DFT results

rev-vdW-DF2 run on Ru(acac)2(CO)2 adsorbed on Ru(10-15), acac: acetylacetonate (remark: some starts fell apart, so it may be short-lived) finished: longest Ru-C bond length within the adsorbate = 1.91 Å
r²SCAN+rVV10 run on benzotriazole adsorbed on Mo(110), with half a layer of O in threefold hollows (2×1), associative (non-dissociative) adsorption at 0.89 nm⁻² finished: deformation energy of the surface = 0.26 eV, deformation energy of the adsorbate = 0.21 eV, interaction energy of the deformed adsorbate and surface = -2.67 eV, nonlocal dispersion term of the adsorption energy = -0.61 eV
DD-PBE0 on HSE06 geometries run on beta-Ga2O3 [C2/m], Ti on Ga's site next to a vacancy of Ga, charge 0, spin 1, on the Ga site with 4 O at a mean 1.84 Å and the Ga site with 4 O at a mean 1.84 Å, about C2h symmetry, nucleus: O with 4 Ga at 1.88 to 2.10 Å, 2.74 Å from the atom with the most spin, mean of 4 alike finished: isotropic ¹⁷O hyperfine coupling a = -2.19 MHz, axial ¹⁷O hyperfine coupling b (A∥ = a + 2b) = -2.28 MHz, quadrupole coupling eQVzz/h of ¹⁷O = -2.30 MHz, net spin on the atom (in its Voronoi cell) = 0.023 electrons
transition-state theory with Eckart tunneling on ωB97M-V//ωB97X-D3(BJ) run on gas-phase ligand exchange between SiHCl3 and AlH3 to form SiH2Cl2 and AlH2Cl (remark: not checked against measurements; overstated, as the saddle lies below the reactants) finished: log10 of the rate constant in cm³ molecule⁻¹ s⁻¹ (100 °C, high-pressure limit) = -14.5, log10 of the rate constant in cm³ molecule⁻¹ s⁻¹ (200 °C, high-pressure limit) = -14.3, log10 of the rate constant in cm³ molecule⁻¹ s⁻¹ (300 °C, high-pressure limit) = -14.1, log10 of the rate constant in cm³ molecule⁻¹ s⁻¹ (400 °C, high-pressure limit) = -14.0